{"compound": "As vacancy decorated with 2 H atoms in the interfacial region of Al2O3 on cation-terminated In0.5Ga0.5As(001)", "system": "2.0 Å into the In0.5Ga0.5As from interface 1, its upper cation-terminated (001) face against Al2O3", "method": "HSE06", "remark": "one site in one model", "spin-only total magnetic moment of the supercell, charge state 0 [μ_B]": 1, "largest Hirshfeld atomic magnetic moment, on In, in charge state 0 [μ_B]": 0.41}
{"compound": "low-density non-crystalline InGaZnO4 (mass density 5.24 g/cm³)", "system": "H atom (neighbours Zn at 1.62 Å (which has 2 O), Zn at 1.69 Å (3 O); nearest O at 2.60 and 2.69 Å) at an O vacancy with one H 2.4 Å away (charge -1; as H on metal; the missing O was bonded to 1 Ga and 2 Zn; the metals nearest to the vacant site are Zn at 1.5 Å, Ga at 1.6 Å, Zn at 1.6 Å, Zn at 3.5 Å and Ga at 3.6 Å)", "method": "r2SCAN", "remark": "such values missed their lab check, which had only other elements; a learned potential made the glass; metals trap two of the electrons, and in HSE06 such forms are almost never as stable as charge +1", "²H C_Q [MHz]": 0.079, "asymmetry parameter of the nuclear quadrupole interaction": 0.18}
{"compound": "amorphous Hf2Si2O5N2 network", "system": "reaction Hf-O + NH3 → Hf-NH2 + H-O of one molecule with one Hf-O bond, at one 2.03 Å bond picked as typical, with the attacked Hf bonded to 5 O and 1 N, and the leaving O to 1 Si and 2 Hf at angles of 84° and 131° to the bond, at the transition state", "method": "r2SCAN+rVV10", "remark": "a learned potential made the glass; other bonds change too; the attacked bond doesn't fully break", "wavenumber of the imaginary mode with the remaining glass immobilised [1/cm]": 273, "d(Hf–O) between the attacked and leaving atoms [Å]": 2.20, "Hf–N distance (attacked atom to the molecule's N) [Å]": 2.42, "d(N_molecule–H_transferred) [Å]": 2.39, "internuclear distance r from the migrating H to the leaving-group O [Å]": 0.98}
{"compound": "θ-Al2O3", "system": "aluminum–oxygen divacancy, charge -2, spin 1/2, on the Al site with 4 O at a mean 1.77 Å and the O site with 3 Al at a mean 1.83 Å, about Cs symmetry, nucleus: Al with 6 O at 1.81 to 2.08 Å, part of the defect, 7.56 Å from the atom with the most spin", "method": "r2SCAN on HSE06 geometries", "remark": "the isotropic part lacks core polarization", "²⁷Al Fermi contact coupling A_iso [MHz]": 0.44, "axial part b of the aluminum-27 hyperfine interaction (A∥ = A_iso + 2b) [MHz]": 0.05}
{"compound": "bixbyite In2O3", "system": "substitutional N on the O site adjacent to the In vacancy, C1-symmetric defect with net charge 0", "method": "PBEsol at r2SCAN's lattice", "N-O bond distance at the defect site [Å]": 1.236}
{"compound": "amorphous multicomponent oxide with In, Ga and Zn cations in a mole ratio of 1:4:1", "system": "Ga atom (bonded to 5 O; to 4 O without the defect; 3.96 Å from the defect) at interstitial H (charge -1; as H on metal; nearest metals Ga at 1.6 Å, Zn at 2.4 Å, Ga at 2.8 Å, Zn at 2.9 Å and Ga at 3.0 Å)", "method": "r2SCAN", "remark": "not checked against measurements; a learned potential made the glass; usually not the lowest form at this charge; without the cell's charged background, about 0.2 eV higher per unit of positive charge; with the core hole its sign may differ", "initial-state Ga 1s core-level binding energy shift relative to the Ga average in the defect-free film [eV]": 0.16, "initial-state Ga 1s core-level shift (CLS) from the same atom's binding energy in the pristine structure [eV]": -0.38}
{"compound": "WSi2 (tungsten silicide)", "space_group": "I4/mmm", "system": "diffusion of interstitial Re", "method": "r2SCAN", "magnetic moment of the rhenium atom in the minimum-energy configuration [μ_B]": 0, "defect-induced volume change upon relaxation, lowest-energy state [Å³]": 27.5, "nearest rhenium-silicon separation in the lowest-energy state [Å]": 2.30, "nearest rhenium-tungsten separation in the lowest-energy state [Å]": 2.53}
{"compound": "unterminated rutile TiO2(110)", "system": "recoil ejection of O from the surface, 11.02 eV primary knock-on atom O, 1.11 Å deeper than the outermost atom, 3 O–Ti bonds to the slab, directed along the normal toward vacuum, 1.15 nm² cell, 0 K, one simulation", "method": "r2SCAN molecular dynamics", "potential energy change at 59.42 fs [eV]": 8.95}